Relaxed structures from a DFT study of Ga on Si's site at the threading edge (a-type) dislocation in SiC (P63mc)

They can include metastable forms and reference structures, such as a clean host or a free molecule. Learned potentials proposed many of the starting structures, and made any amorphous part.

The defect in the perfect supercell (C240GaSi239, charge +1), relaxed in r2SCAN:
480
Lattice="15.3883 -15.992 0 15.3883 15.992 0 0 0 10.0766" pbc="T T T"
Si 15.391 -15.983 0.017
Si 16.927 -13.333 0.015
Si 3.075 0.009 0.016
Si 15.388 10.666 -0.001
Si 18.466 10.666 -0.001
C 13.847 -13.328 1.885
C 16.927 -13.317 1.901
C 12.308 -10.662 1.886
C 15.385 -10.66 1.883
C 18.469 -10.66 1.883
C 7.693 -7.996 1.886
C 10.771 -7.997 1.886
C 13.848 -7.997 1.885
C 16.927 -7.998 1.885
C 20.006 -7.997 1.885
C 6.157 -5.331 1.886
C 9.234 -5.331 1.886
C 12.311 -5.332 1.885
C 15.388 -5.332 1.885
C 18.466 -5.332 1.885
C 21.543 -5.332 1.886
C 24.62 -5.331 1.886
C 4.62 -2.668 1.883
C 7.698 -2.666 1.885
C 10.774 -2.666 1.885
C 13.851 -2.666 1.885
C 16.927 -2.666 1.886
C 20.003 -2.666 1.886
C 23.08 -2.666 1.886
C 26.156 -2.666 1.885
C 3.09 -0.006 1.903
C 6.163 0 1.883
C 9.239 0 1.885
C 12.314 0 1.885
C 15.389 0 1.886
C 18.465 0 1.886
C 21.54 0 1.886
C 24.615 0 1.886
C 27.691 0 1.883
C 30.764 -0.006 1.904
C 4.619 2.664 1.885
C 7.698 2.665 1.886
C 10.775 2.666 1.886
C 13.851 2.666 1.886
C 16.927 2.666 1.886
C 20.003 2.666 1.886
C 23.079 2.666 1.886
C 26.156 2.665 1.886
C 6.158 5.329 1.886
C 9.235 5.33 1.886
C 12.312 5.331 1.886
C 15.389 5.332 1.886
C 18.465 5.332 1.886
C 21.541 5.332 1.886
C 24.619 5.33 1.886
C 7.695 7.995 1.886
C 10.772 7.996 1.886
C 13.85 7.998 1.886
C 16.927 7.998 1.886
C 20.004 7.998 1.886
C 12.309 10.661 1.886
C 15.388 10.664 1.887
C 18.466 10.664 1.887
C 13.846 13.324 1.884
C 16.927 13.33 1.887
Si 15.386 -14.214 2.525
Si 13.847 -11.551 2.517
Si 16.927 -11.541 2.518
Si 9.231 -8.884 2.518
Si 12.309 -8.885 2.518
Si 15.387 -8.884 2.516
Si 18.467 -8.884 2.516
Si 21.545 -8.885 2.517
Si 7.695 -6.218 2.517
Si 10.772 -6.219 2.517
Si 13.849 -6.219 2.517
Si 16.927 -6.219 2.517
Si 20.005 -6.219 2.517
Si 23.082 -6.219 2.517
Si 6.158 -3.553 2.517
Si 9.236 -3.553 2.517
Si 12.312 -3.553 2.517
Si 15.389 -3.554 2.517
Si 18.465 -3.554 2.517
Si 21.541 -3.554 2.517
Si 24.618 -3.553 2.517
Si 1.538 -0.884 2.527
Si 4.628 -0.89 2.52
Si 7.7 -0.887 2.516
Si 10.776 -0.888 2.517
Si 13.852 -0.888 2.517
Si 16.927 -0.888 2.517
Si 20.002 -0.888 2.517
Si 23.078 -0.888 2.517
Si 26.154 -0.887 2.517
Si 29.226 -0.89 2.521
Si 3.079 1.778 2.525
Si 6.159 1.777 2.517
Si 9.237 1.777 2.517
Si 12.313 1.777 2.517
Si 15.389 1.778 2.517
Si 18.465 1.778 2.517
Si 21.54 1.777 2.518
Si 24.617 1.777 2.518
Si 27.695 1.777 2.518
Si 4.618 4.441 2.517
Si 7.697 4.442 2.517
Si 10.774 4.443 2.517
Si 13.851 4.443 2.517
Si 16.927 4.444 2.517
Si 20.003 4.443 2.518
Si 23.079 4.443 2.518
Si 26.157 4.442 2.518
Si 9.234 7.107 2.517
Si 12.312 7.109 2.518
Si 15.389 7.11 2.518
Si 18.465 7.11 2.518
Si 21.542 7.109 2.518
Si 10.77 9.773 2.518
Si 13.849 9.775 2.518
Si 16.927 9.776 2.518
Si 20.005 9.775 2.518
Si 12.307 12.439 2.517
Si 15.387 12.443 2.519
Si 18.466 12.443 2.518
C 15.385 -14.214 4.415
C 13.847 -11.55 4.411
C 16.927 -11.533 4.4
C 9.232 -8.886 4.412
C 12.309 -8.886 4.412
C 15.386 -8.882 4.41
C 18.468 -8.882 4.41
C 21.545 -8.886 4.411
C 7.695 -6.221 4.411
C 10.772 -6.221 4.411
C 13.849 -6.22 4.411
C 16.927 -6.221 4.411
C 20.005 -6.22 4.411
C 23.082 -6.221 4.411
C 6.16 -3.557 4.41
C 9.237 -3.556 4.411
C 12.313 -3.556 4.411
C 15.389 -3.556 4.411
C 18.465 -3.556 4.411
C 21.541 -3.555 4.411
C 24.617 -3.555 4.411
C 1.539 -0.886 4.417
C 4.634 -0.896 4.401
C 7.703 -0.89 4.41
C 10.777 -0.89 4.41
C 13.852 -0.89 4.411
C 16.927 -0.891 4.411
C 20.002 -0.89 4.411
C 23.077 -0.89 4.411
C 26.151 -0.89 4.41
C 29.22 -0.896 4.402
C 3.08 1.778 4.414
C 6.16 1.775 4.411
C 9.237 1.776 4.411
C 12.314 1.776 4.411
C 15.389 1.776 4.411
C 18.465 1.776 4.412
C 21.54 1.776 4.412
C 24.617 1.776 4.412
C 27.694 1.775 4.412
C 4.619 4.442 4.411
C 7.697 4.441 4.411
C 10.774 4.442 4.411
C 13.851 4.442 4.412
C 16.927 4.442 4.412
C 20.003 4.442 4.412
C 23.08 4.442 4.412
C 26.157 4.441 4.412
C 9.234 7.106 4.411
C 12.312 7.108 4.412
C 15.389 7.108 4.412
C 18.465 7.108 4.412
C 21.542 7.108 4.412
C 10.77 9.771 4.411
C 13.849 9.774 4.412
C 16.927 9.775 4.412
C 20.005 9.774 4.412
C 12.305 12.435 4.411
C 15.387 12.44 4.413
C 18.467 12.44 4.412
Si 13.849 -13.332 5.04
Si 16.927 -13.32 5.036
Si 12.308 -10.665 5.037
Si 15.386 -10.663 5.037
Si 18.468 -10.663 5.037
Si 10.769 -7.998 5.036
Si 13.846 -7.998 5.036
Si 16.927 -7.999 5.037
Si 20.008 -7.998 5.036
Si 6.156 -5.333 5.035
Si 9.233 -5.332 5.036
Si 12.31 -5.332 5.036
Si 15.388 -5.333 5.036
Si 18.466 -5.333 5.037
Si 21.544 -5.332 5.036
Si 24.621 -5.332 5.036
Si 4.62 -2.667 5.036
Si 7.697 -2.667 5.035
Si 10.774 -2.667 5.035
Si 13.851 -2.667 5.036
Si 16.927 -2.667 5.036
Si 20.003 -2.667 5.036
Si 23.08 -2.667 5.036
Si 26.157 -2.667 5.036
Si 3.092 -0.01 5.039
Si 6.163 -0.005 5.037
Si 9.239 -0.002 5.036
Si 12.314 -0.001 5.036
Si 15.389 -0.001 5.036
Si 18.465 -0.001 5.036
Si 21.54 -0.001 5.036
Si 24.615 -0.002 5.036
Si 27.691 -0.005 5.038
Si 30.762 -0.01 5.04
Si 4.617 2.66 5.04
Si 7.698 2.662 5.036
Si 10.775 2.664 5.036
Si 13.851 2.665 5.036
Si 16.927 2.665 5.036
Si 20.003 2.665 5.036
Si 23.079 2.664 5.036
Si 26.157 2.663 5.037
Si 6.158 5.327 5.036
Si 9.236 5.329 5.036
Si 12.313 5.33 5.036
Si 15.389 5.331 5.035
Si 18.465 5.331 5.036
Si 21.541 5.33 5.036
Si 24.618 5.329 5.036
Si 7.696 7.994 5.036
Si 10.773 7.994 5.036
Si 13.85 7.996 5.035
Si 16.927 7.997 5.035
Si 20.003 7.996 5.036
Si 23.081 7.994 5.036
Si 12.31 10.659 5.036
Si 15.388 10.664 5.036
Si 18.466 10.664 5.035
Si 13.845 13.325 5.037
Si 16.927 13.331 5.039
C 13.844 -13.327 6.926
C 16.927 -13.215 6.882
C 12.306 -10.662 6.925
C 15.379 -10.646 6.924
C 18.475 -10.645 6.924
C 7.694 -7.997 6.924
C 10.77 -7.997 6.924
C 13.846 -7.993 6.924
C 16.927 -7.995 6.924
C 20.008 -7.992 6.924
C 6.159 -5.334 6.924
C 9.235 -5.332 6.924
C 12.311 -5.331 6.924
C 15.388 -5.332 6.924
C 18.466 -5.331 6.924
C 21.543 -5.33 6.924
C 24.619 -5.332 6.924
C 4.629 -2.677 6.924
C 7.702 -2.668 6.923
C 10.776 -2.666 6.923
C 13.851 -2.666 6.924
C 16.927 -2.666 6.924
C 20.002 -2.666 6.924
C 23.078 -2.666 6.924
C 26.152 -2.667 6.923
C 3.172 -0.042 6.887
C 6.184 0 6.924
C 9.246 0 6.923
C 12.317 0 6.924
C 15.39 0 6.924
C 18.464 0 6.924
C 21.537 0 6.924
C 24.607 0 6.924
C 27.67 0 6.925
C 30.682 -0.042 6.888
C 4.622 2.665 6.925
C 7.701 2.666 6.924
C 10.777 2.666 6.924
C 13.852 2.666 6.924
C 16.927 2.666 6.924
C 20.002 2.666 6.924
C 23.077 2.666 6.925
C 26.153 2.666 6.925
C 6.16 5.33 6.924
C 9.236 5.331 6.924
C 12.313 5.332 6.924
C 15.389 5.332 6.924
C 18.465 5.332 6.924
C 21.541 5.332 6.924
C 24.617 5.331 6.924
C 7.695 7.995 6.924
C 10.772 7.995 6.924
C 13.85 7.997 6.924
C 16.927 7.998 6.924
C 20.004 7.997 6.924
C 12.306 10.658 6.924
C 15.388 10.663 6.924
C 18.466 10.663 6.924
C 13.837 13.315 6.925
C 16.927 13.333 6.926
Si 12.306 -12.443 7.557
Si 15.387 -12.438 7.555
Si 18.467 -12.437 7.555
Si 10.767 -9.775 7.557
Si 13.841 -9.771 7.558
Si 16.927 -9.776 7.557
Si 20.013 -9.771 7.557
Si 9.231 -7.109 7.556
Si 12.307 -7.107 7.557
Si 15.387 -7.109 7.556
Si 18.467 -7.109 7.556
Si 21.547 -7.107 7.556
Si 4.619 -4.448 7.557
Si 7.696 -4.444 7.556
Si 10.772 -4.443 7.556
Si 13.849 -4.443 7.556
Si 16.927 -4.443 7.556
Si 20.005 -4.443 7.556
Si 23.082 -4.443 7.556
Si 26.158 -4.444 7.556
Si 3.089 -1.776 7.554
Si 6.162 -1.779 7.555
Si 9.238 -1.777 7.555
Si 12.313 -1.777 7.556
Si 15.389 -1.777 7.556
Si 18.465 -1.777 7.556
Si 21.54 -1.777 7.556
Si 24.616 -1.777 7.556
Si 27.691 -1.779 7.555
Ga 1.539 0.873 7.567
Si 4.632 0.872 7.552
Si 7.709 0.886 7.555
Si 10.78 0.888 7.556
Si 13.853 0.888 7.556
Si 16.927 0.889 7.556
Si 20.001 0.889 7.556
Si 23.074 0.888 7.556
Si 26.145 0.886 7.556
Si 29.222 0.872 7.552
Si 6.159 3.549 7.556
Si 9.238 3.553 7.556
Si 12.314 3.554 7.556
Si 15.389 3.554 7.556
Si 18.465 3.554 7.556
Si 21.54 3.554 7.556
Si 24.616 3.553 7.556
Si 7.698 6.217 7.556
Si 10.774 6.218 7.556
Si 13.851 6.219 7.556
Si 16.927 6.22 7.556
Si 20.003 6.219 7.556
Si 23.079 6.218 7.556
Si 9.234 8.883 7.556
Si 12.31 8.882 7.556
Si 15.389 8.885 7.556
Si 18.465 8.885 7.556
Si 21.543 8.882 7.556
Si 13.846 11.544 7.557
Si 16.927 11.554 7.557
Si 15.376 14.216 7.554
C 15.388 -12.441 9.45
C 18.466 -12.441 9.45
C 13.846 -9.773 9.45
C 16.927 -9.775 9.449
C 20.008 -9.773 9.45
C 9.232 -7.108 9.45
C 12.309 -7.108 9.45
C 15.388 -7.109 9.45
C 18.466 -7.109 9.45
C 21.545 -7.108 9.45
C 4.618 -4.442 9.449
C 7.696 -4.442 9.449
C 10.773 -4.442 9.45
C 13.85 -4.443 9.45
C 16.927 -4.443 9.45
C 20.004 -4.443 9.45
C 23.081 -4.442 9.45
C 26.158 -4.442 9.45
C 3.08 -1.774 9.45
C 6.16 -1.777 9.449
C 9.237 -1.777 9.449
C 12.313 -1.777 9.45
C 15.389 -1.777 9.45
C 18.465 -1.777 9.45
C 21.541 -1.777 9.45
C 24.617 -1.776 9.45
C 27.694 -1.777 9.449
C 4.62 0.886 9.449
C 7.701 0.889 9.449
C 10.777 0.889 9.449
C 13.852 0.89 9.45
C 16.927 0.89 9.45
C 20.002 0.89 9.45
C 23.077 0.889 9.45
C 26.153 0.889 9.45
C 29.233 0.886 9.45
C 6.159 3.553 9.45
C 9.237 3.554 9.45
C 12.313 3.555 9.45
C 15.389 3.556 9.45
C 18.465 3.556 9.45
C 7.697 6.219 9.45
C 10.774 6.22 9.45
C 13.851 6.222 9.45
C 16.927 6.222 9.45
C 20.003 6.221 9.45
C 9.233 8.885 9.45
C 12.311 8.885 9.45
C 15.388 8.887 9.45
C 18.465 8.887 9.45
C 21.544 8.885 9.45
C 13.848 11.55 9.45
C 16.927 11.553 9.45
C 12.306 -12.439 9.45
C 10.769 -9.773 9.45
C 21.541 3.555 9.45
C 24.617 3.555 9.45
C 23.08 6.22 9.45
C 15.386 14.218 9.45
C 1.539 0.885 9.554
Si 13.848 -13.329 10.072
Si 12.308 -10.662 10.075
Si 15.387 -10.664 10.072
Si 18.467 -10.664 10.072
Si 7.694 -7.995 10.075
Si 10.771 -7.996 10.075
Si 13.848 -7.996 10.074
Si 16.927 -7.997 10.073
Si 20.006 -7.996 10.074
Si 6.157 -5.328 10.075
Si 9.234 -5.33 10.074
Si 12.311 -5.33 10.074
Si 15.388 -5.331 10.074
Si 18.465 -5.331 10.074
Si 21.543 -5.33 10.074
Si 24.62 -5.33 10.074
Si 4.618 -2.66 10.074
Si 7.697 -2.663 10.074
Si 10.774 -2.664 10.074
Si 13.851 -2.665 10.074
Si 16.927 -2.665 10.074
Si 20.003 -2.665 10.074
Si 23.079 -2.664 10.074
Si 26.157 -2.663 10.074
Si 6.159 0.003 10.073
Si 9.238 0.002 10.074
Si 12.314 0.001 10.074
Si 15.389 0.001 10.074
Si 18.465 0.001 10.074
Si 21.54 0.001 10.074
Si 24.616 0.002 10.075
Si 27.695 0.003 10.073
Si 4.617 2.663 10.072
Si 7.698 2.666 10.074
Si 10.775 2.667 10.074
Si 13.851 2.667 10.074
Si 16.927 2.667 10.074
Si 20.002 2.667 10.074
Si 23.078 2.667 10.075
Si 26.156 2.666 10.075
Si 6.158 5.33 10.074
Si 9.236 5.331 10.074
Si 12.313 5.333 10.074
Si 15.389 5.333 10.075
Si 18.465 5.333 10.075
Si 21.541 5.333 10.075
Si 24.618 5.331 10.075
Si 7.695 7.996 10.074
Si 10.772 7.997 10.075
Si 13.85 7.999 10.075
Si 16.927 8 10.075
Si 20.004 7.999 10.075
Si 12.309 10.663 10.075
Si 13.848 13.332 10.074
Si 16.927 13.337 10.075

The defect in the perfect supercell (C240GaSi239, charge +2, net moment 1 μB), relaxed in r2SCAN:
480
Lattice="15.3883 -15.992 0 15.3883 15.992 0 0 0 10.0766" pbc="T T T"
Si 16.927 -13.329 0.017
Si 0.004 0.002 0.016
Si 3.073 0.003 0.018
Si 7.694 2.667 -0.001
Si 6.155 5.333 -0.001
Si 18.466 10.66 -0.001
C 13.85 -13.326 1.885
C 16.927 -13.315 1.903
C 12.31 -10.661 1.886
C 15.386 -10.657 1.883
C 18.468 -10.657 1.883
C 7.694 -7.998 1.886
C 10.771 -7.996 1.886
C 13.848 -7.994 1.885
C 16.927 -7.994 1.885
C 20.006 -7.994 1.886
C 6.155 -5.334 1.886
C 9.232 -5.332 1.886
C 12.31 -5.33 1.886
C 15.388 -5.33 1.886
C 18.466 -5.329 1.885
C 21.544 -5.33 1.885
C 24.622 -5.331 1.885
C 4.618 -2.67 1.884
C 7.694 -2.667 1.886
C 10.771 -2.666 1.886
C 13.849 -2.665 1.886
C 16.927 -2.665 1.886
C 20.005 -2.665 1.886
C 23.083 -2.665 1.885
C 26.16 -2.666 1.885
C 3.087 -0.006 1.903
C 6.159 0 1.884
C 9.234 0 1.886
C 12.311 0 1.886
C 15.388 0 1.886
C 18.466 0 1.886
C 21.543 0 1.886
C 24.62 0 1.885
C 27.695 0 1.882
C 30.767 -0.006 1.901
C 4.616 2.666 1.886
C 7.694 2.666 1.887
C 10.772 2.665 1.886
C 13.849 2.665 1.886
C 16.927 2.664 1.886
C 20.005 2.665 1.886
C 23.082 2.665 1.886
C 26.16 2.666 1.886
C 6.156 5.331 1.886
C 9.233 5.33 1.886
C 12.311 5.33 1.886
C 15.388 5.329 1.886
C 18.466 5.329 1.886
C 21.543 5.33 1.886
C 24.621 5.33 1.886
C 7.695 7.996 1.886
C 10.772 7.995 1.886
C 13.85 7.994 1.886
C 16.927 7.994 1.886
C 20.004 7.994 1.886
C 12.31 10.658 1.885
C 15.388 10.659 1.886
C 18.465 10.659 1.886
C 13.848 13.322 1.882
C 16.927 13.325 1.885
Si 15.387 -14.214 2.525
Si 13.849 -11.548 2.518
Si 16.927 -11.538 2.519
Si 9.233 -8.884 2.518
Si 12.31 -8.882 2.518
Si 15.387 -8.879 2.517
Si 18.467 -8.879 2.517
Si 21.544 -8.882 2.518
Si 7.695 -6.22 2.518
Si 10.772 -6.218 2.518
Si 13.849 -6.216 2.517
Si 16.927 -6.215 2.517
Si 20.005 -6.216 2.517
Si 23.082 -6.218 2.517
Si 6.157 -3.556 2.517
Si 9.234 -3.554 2.518
Si 12.311 -3.552 2.518
Si 15.388 -3.551 2.517
Si 18.466 -3.551 2.517
Si 21.543 -3.552 2.517
Si 24.62 -3.554 2.517
Si 1.538 -0.89 2.525
Si 4.625 -0.894 2.52
Si 7.697 -0.889 2.517
Si 10.773 -0.888 2.518
Si 13.85 -0.887 2.518
Si 16.927 -0.887 2.517
Si 20.004 -0.887 2.517
Si 23.08 -0.888 2.517
Si 26.157 -0.889 2.516
Si 29.228 -0.894 2.518
Si 3.078 1.778 2.526
Si 6.156 1.778 2.518
Si 9.234 1.778 2.518
Si 12.311 1.778 2.518
Si 15.388 1.777 2.518
Si 18.465 1.777 2.518
Si 21.543 1.777 2.518
Si 24.62 1.778 2.518
Si 27.698 1.777 2.517
Si 4.616 4.444 2.518
Si 7.695 4.444 2.518
Si 10.772 4.443 2.518
Si 13.85 4.442 2.518
Si 16.927 4.442 2.518
Si 20.004 4.442 2.518
Si 23.082 4.443 2.518
Si 26.159 4.443 2.518
Si 9.233 7.108 2.518
Si 12.311 7.107 2.518
Si 15.388 7.106 2.518
Si 18.466 7.106 2.518
Si 21.543 7.107 2.518
Si 10.771 9.771 2.517
Si 13.849 9.771 2.518
Si 16.927 9.77 2.518
Si 20.005 9.771 2.518
Si 12.308 12.435 2.516
Si 15.387 12.436 2.518
Si 18.466 12.436 2.518
C 15.387 -14.215 4.415
C 13.849 -11.548 4.411
C 16.927 -11.531 4.401
C 9.233 -8.885 4.412
C 12.31 -8.883 4.411
C 15.387 -8.879 4.41
C 18.468 -8.879 4.41
C 21.544 -8.884 4.411
C 7.695 -6.222 4.411
C 10.771 -6.219 4.411
C 13.848 -6.217 4.411
C 16.927 -6.217 4.411
C 20.006 -6.217 4.411
C 23.083 -6.219 4.411
C 6.158 -3.559 4.41
C 9.234 -3.555 4.411
C 12.31 -3.553 4.411
C 15.388 -3.553 4.411
C 18.466 -3.553 4.411
C 21.544 -3.553 4.411
C 24.62 -3.555 4.41
C 1.538 -0.892 4.414
C 4.631 -0.899 4.402
C 7.698 -0.891 4.411
C 10.773 -0.889 4.411
C 13.85 -0.889 4.411
C 16.927 -0.889 4.411
C 20.004 -0.889 4.411
C 23.081 -0.889 4.411
C 26.155 -0.89 4.41
C 29.222 -0.899 4.399
C 3.078 1.777 4.415
C 6.156 1.776 4.412
C 9.234 1.776 4.412
C 12.311 1.776 4.412
C 15.388 1.776 4.411
C 18.466 1.776 4.411
C 21.543 1.776 4.411
C 24.62 1.777 4.411
C 27.698 1.776 4.411
C 4.616 4.443 4.412
C 7.695 4.442 4.412
C 10.772 4.441 4.412
C 13.85 4.441 4.411
C 16.927 4.44 4.411
C 20.005 4.441 4.411
C 23.082 4.441 4.412
C 26.16 4.442 4.411
C 9.233 7.107 4.411
C 12.311 7.106 4.411
C 15.388 7.105 4.411
C 18.466 7.105 4.412
C 21.543 7.106 4.412
C 10.771 9.77 4.411
C 13.85 9.77 4.411
C 16.927 9.77 4.412
C 20.005 9.77 4.412
C 12.308 12.433 4.41
C 15.388 12.435 4.411
C 18.467 12.435 4.412
Si 13.851 -13.328 5.038
Si 16.926 -13.314 5.037
Si 12.309 -10.662 5.036
Si 15.387 -10.657 5.037
Si 18.467 -10.658 5.037
Si 10.77 -7.997 5.037
Si 13.847 -7.994 5.036
Si 16.927 -7.995 5.036
Si 20.007 -7.995 5.037
Si 6.154 -5.336 5.037
Si 9.231 -5.333 5.037
Si 12.309 -5.33 5.037
Si 15.387 -5.33 5.037
Si 18.467 -5.33 5.037
Si 21.545 -5.331 5.036
Si 24.622 -5.333 5.036
Si 4.618 -2.671 5.037
Si 7.694 -2.668 5.037
Si 10.771 -2.666 5.037
Si 13.849 -2.666 5.037
Si 16.927 -2.666 5.037
Si 20.005 -2.666 5.036
Si 23.083 -2.666 5.036
Si 26.16 -2.668 5.036
Si 3.087 -0.008 5.035
Si 6.158 -0.002 5.038
Si 9.235 0 5.037
Si 12.312 -0.001 5.037
Si 15.389 -0.001 5.036
Si 18.466 -0.001 5.036
Si 21.542 -0.001 5.036
Si 24.619 0 5.036
Si 27.695 -0.003 5.036
Si 30.764 -0.008 5.034
Si 4.614 2.663 5.039
Si 7.694 2.664 5.037
Si 10.773 2.664 5.036
Si 13.85 2.663 5.036
Si 16.927 2.663 5.036
Si 20.004 2.663 5.036
Si 23.081 2.664 5.036
Si 26.159 2.664 5.036
Si 6.156 5.33 5.037
Si 9.234 5.329 5.036
Si 12.312 5.328 5.036
Si 15.389 5.327 5.036
Si 18.465 5.327 5.036
Si 21.542 5.328 5.036
Si 24.62 5.329 5.036
Si 7.696 7.995 5.036
Si 10.773 7.992 5.036
Si 13.85 7.992 5.036
Si 16.927 7.992 5.036
Si 20.004 7.992 5.036
Si 23.081 7.993 5.036
Si 12.311 10.656 5.036
Si 15.389 10.657 5.036
Si 18.465 10.657 5.036
Si 13.847 13.321 5.036
Si 16.927 13.326 5.039
C 13.849 -13.325 6.925
C 16.927 -13.221 6.884
C 12.309 -10.659 6.924
C 15.38 -10.641 6.923
C 18.474 -10.641 6.924
C 7.694 -7.998 6.924
C 10.771 -7.995 6.924
C 13.846 -7.989 6.924
C 16.927 -7.989 6.923
C 20.008 -7.989 6.923
C 6.158 -5.337 6.924
C 9.233 -5.332 6.924
C 12.31 -5.329 6.924
C 15.388 -5.328 6.924
C 18.466 -5.328 6.924
C 21.544 -5.328 6.924
C 24.621 -5.332 6.924
C 4.628 -2.683 6.924
C 7.698 -2.668 6.924
C 10.773 -2.666 6.924
C 13.849 -2.665 6.924
C 16.927 -2.664 6.924
C 20.005 -2.665 6.924
C 23.081 -2.665 6.924
C 26.157 -2.668 6.923
C 3.169 -0.056 6.884
C 30.687 -0.055 6.882
C 6.174 -0.003 6.924
C 9.239 -0.001 6.924
C 12.312 0 6.924
C 15.389 0 6.924
C 18.465 0 6.924
C 21.542 0 6.924
C 24.616 0 6.923
C 27.681 -0.002 6.923
C 4.617 2.666 6.926
C 7.696 2.666 6.924
C 10.773 2.665 6.924
C 13.85 2.665 6.924
C 16.927 2.664 6.924
C 20.004 2.665 6.924
C 23.081 2.665 6.924
C 26.158 2.666 6.924
C 6.157 5.333 6.924
C 9.234 5.331 6.924
C 12.311 5.33 6.924
C 15.388 5.329 6.924
C 18.466 5.329 6.924
C 21.543 5.33 6.924
C 24.62 5.331 6.924
C 7.695 7.997 6.924
C 10.771 7.994 6.924
C 13.85 7.993 6.924
C 16.927 7.993 6.924
C 20.005 7.993 6.924
C 12.308 10.655 6.923
C 15.388 10.657 6.924
C 18.466 10.657 6.924
C 13.839 13.309 6.923
C 16.927 13.323 6.925
Si 12.309 -12.438 7.557
Si 15.39 -12.426 7.555
Si 18.463 -12.427 7.556
Si 10.769 -9.773 7.557
Si 13.842 -9.766 7.557
Si 16.927 -9.768 7.557
Si 20.011 -9.766 7.558
Si 9.231 -7.11 7.557
Si 12.307 -7.105 7.557
Si 15.386 -7.105 7.557
Si 18.467 -7.105 7.556
Si 21.547 -7.105 7.557
Si 4.618 -4.455 7.558
Si 7.694 -4.446 7.557
Si 10.77 -4.443 7.557
Si 13.848 -4.442 7.556
Si 16.927 -4.441 7.556
Si 20.006 -4.442 7.556
Si 23.084 -4.443 7.556
Si 26.16 -4.446 7.556
Si 3.087 -1.784 7.556
Si 6.158 -1.781 7.557
Si 9.235 -1.778 7.557
Si 12.311 -1.777 7.557
Si 15.388 -1.777 7.556
Si 18.466 -1.777 7.556
Si 21.543 -1.777 7.556
Si 24.619 -1.778 7.556
Si 27.696 -1.781 7.556
Ga 1.537 0.892 7.571
Si 4.623 0.882 7.557
Si 7.703 0.89 7.558
Si 10.776 0.888 7.557
Si 13.851 0.887 7.556
Si 16.927 0.887 7.556
Si 20.003 0.887 7.556
Si 23.078 0.889 7.556
Si 26.151 0.89 7.557
Si 29.23 0.882 7.555
Si 6.156 3.554 7.558
Si 9.235 3.554 7.557
Si 12.312 3.552 7.556
Si 15.389 3.551 7.556
Si 18.465 3.551 7.556
Si 21.542 3.552 7.556
Si 24.619 3.554 7.556
Si 7.697 6.219 7.556
Si 10.773 6.216 7.556
Si 13.85 6.215 7.556
Si 16.927 6.215 7.556
Si 20.003 6.215 7.556
Si 23.081 6.216 7.556
Si 9.235 8.882 7.556
Si 12.311 8.878 7.557
Si 15.389 8.879 7.556
Si 18.465 8.879 7.556
Si 21.543 8.878 7.557
Si 13.848 11.538 7.557
Si 16.927 11.545 7.557
Si 15.379 14.209 7.555
C 12.311 -12.437 9.45
C 15.39 -12.436 9.449
C 18.465 -12.436 9.45
C 10.771 -9.772 9.45
C 13.847 -9.77 9.449
C 16.927 -9.77 9.449
C 20.007 -9.77 9.449
C 9.232 -7.108 9.45
C 12.309 -7.106 9.45
C 15.388 -7.106 9.45
C 18.466 -7.106 9.45
C 21.545 -7.106 9.45
C 4.617 -4.446 9.45
C 10.771 -4.442 9.45
C 13.849 -4.441 9.45
C 16.927 -4.441 9.45
C 20.005 -4.441 9.45
C 23.083 -4.442 9.45
C 26.16 -4.443 9.449
C 6.156 -1.778 9.45
C 9.233 -1.777 9.45
C 12.31 -1.776 9.45
C 15.388 -1.776 9.45
C 18.466 -1.776 9.45
C 21.544 -1.777 9.45
C 24.621 -1.777 9.449
C 27.699 -1.778 9.448
C 7.696 0.889 9.45
C 10.773 0.889 9.45
C 13.85 0.888 9.45
C 16.927 0.888 9.45
C 20.005 0.888 9.45
C 23.082 0.889 9.449
C 26.158 0.889 9.449
C 29.239 0.888 9.449
C 9.233 3.554 9.45
C 12.311 3.553 9.45
C 15.388 3.553 9.45
C 18.466 3.553 9.45
C 21.543 3.553 9.45
C 24.621 3.554 9.45
C 7.695 6.22 9.45
C 10.772 6.218 9.45
C 13.85 6.218 9.45
C 16.927 6.217 9.45
C 20.005 6.218 9.45
C 23.082 6.218 9.45
C 9.234 8.884 9.45
C 12.311 8.882 9.449
C 15.389 8.882 9.45
C 18.466 8.882 9.45
C 21.544 8.882 9.45
C 13.849 11.546 9.449
C 16.927 11.548 9.45
C 15.388 14.215 9.449
C 7.694 -4.443 9.45
C 3.079 -1.777 9.45
C 4.616 0.888 9.45
C 6.156 3.555 9.45
C 1.541 0.89 9.551
Si 13.852 -13.326 10.074
Si 12.31 -10.659 10.075
Si 15.388 -10.658 10.074
Si 18.466 -10.658 10.074
Si 7.694 -7.996 10.075
Si 10.772 -7.994 10.075
Si 13.849 -7.992 10.075
Si 16.927 -7.992 10.074
Si 20.005 -7.992 10.075
Si 6.156 -5.332 10.075
Si 9.233 -5.33 10.075
Si 12.311 -5.328 10.075
Si 15.388 -5.327 10.074
Si 18.466 -5.327 10.074
Si 21.543 -5.328 10.074
Si 24.62 -5.33 10.074
Si 4.616 -2.666 10.074
Si 7.695 -2.665 10.075
Si 10.772 -2.664 10.075
Si 13.85 -2.663 10.074
Si 16.927 -2.663 10.074
Si 20.004 -2.663 10.074
Si 23.081 -2.664 10.074
Si 26.159 -2.665 10.074
Si 6.155 0.001 10.074
Si 9.234 0.001 10.075
Si 12.312 0.001 10.075
Si 15.389 0.001 10.074
Si 18.465 0.001 10.074
Si 21.542 0.001 10.074
Si 24.619 0.001 10.075
Si 27.699 0.001 10.073
Si 4.614 2.666 10.075
Si 10.772 2.666 10.075
Si 13.85 2.666 10.075
Si 16.927 2.666 10.075
Si 20.004 2.666 10.075
Si 23.082 2.666 10.075
Si 26.16 2.667 10.075
Si 9.233 5.332 10.075
Si 12.311 5.331 10.075
Si 15.388 5.33 10.075
Si 18.466 5.33 10.075
Si 21.543 5.331 10.075
Si 24.621 5.332 10.075
Si 7.694 7.998 10.075
Si 10.771 7.996 10.075
Si 13.849 7.995 10.075
Si 16.927 7.994 10.075
Si 20.005 7.995 10.075
Si 12.309 10.66 10.075
Si 15.388 10.66 10.075
Si 13.849 13.326 10.073
Si 16.927 13.328 10.074
